Simulation summary

At the r2SCAN+SOC level, As substituting for Sb (next to 4 Ga and 2 Sb) in In2Ga3Sb5 in F222 (1 in 15) (remark: doubtful: it includes the strain energy of another functional's geometry) shows a substitutional energy of 0.03 eV.

According to PET-OMAD-S (machine-learned potential), Ag3Te2 in P-42_1m, tetragonal has a C44 of 12.07 GPa, a polycrystalline Poisson's ratio ν (Hill average) of 0.382, a longitudinal sound velocity vl (polycrystalline) of 3.053 km s⁻¹, a polycrystalline transverse sound velocity of 1.332 km s⁻¹ and a Debye temperature ΘD from the average sound velocity of 152.7 K.

At the MACE-MPA-0 (machine-learned potential) level, LaNiCu2 in P-1 (remark: doubtful: it relaxed to a cell whose proportions differ from the given one's by over 8%) shows an enthalpy of formation of -0.22 eV per atom.

At the SevenNet-l3i5 (machine-learned potential) level, a neutral Ge vacancy in La3RhAl3Ge2 in P31m (27-atom cell, from the pure elements) shows an E_form of 1.58 eV.

At the hybrid DFT (HSE06) level, a Pd-on-Zr substitution (PdZr) in ZrO2 in P4_2/nmc, tetragonal (1 of 16 replaced) shows an a of 3.593 Å, a lattice parameter c of 5.231 Å, an average distance from the dopant site to its 4 nearest neighbors of 1.994 Å and an atomic volume change ΔΩ/Ω0 of 0.809 %.

At the PET-OMat-S (machine-learned potential) level, a neutral vacant Se site (VSe) (next to 1 Ga and 1 In) in InGaSe3 in Cc, monoclinic (30-atom simulation cell, with respect to the elemental phases) shows an E_form of 1.20 eV.

According to HSEsol, a (10-10) film of CaSn2 (about 12 Å thick, with Ga for the outermost Sn) has a theoretical electronic band gap of 0.00 eV.

At the MACE-MPA-0 (machine-learned potential) level, Co substituting for Ni in HfNi2As2 in P-3m1 (1 in 12) shows a substitutional energy of 0.23 eV.